Calculated properties

When hydrogen loss from adsorbed NH$_{3}$ (NH$_{3}$* → NH$_{2}$* + H*) on the Ir(111) slab carrying 1.2 preadsorbed C5H4Me groups per nm² (periodic surface cell of 1.61 square nanometres) is calculated with optB88-vdW//rev-vdW-DF2 (remark: the same calculation in rev-vdW-DF2 missed its lab check on clean surfaces' barriers; the clean surface's cell may differ in width), the transition-state destabilization relative to the clean surface, both energies referenced to the gas (positive = less stable) is 0.14 eV. We ran optB88-vdW//rev-vdW-DF2 on the reaction Ru(PhEt)(chd)* + O* → Ru(cyclo[C(CHCH3)CHCHCHCHCH])(chd)* + OH* on Ru(0001) precovered with 5.0 O per nm² (1.59 nm² cell, PhEt: ethylbenzene, chd: 1,3-cyclohexadiene) (remark: the same calculation in rev-vdW-DF2 missed its lab check on clean surfaces' barriers; the clean surface's cell may differ in width) and found that its transition-state destabilization relative to the clean surface, both energies referenced to the gas (positive = less stable) is 0.68 eV.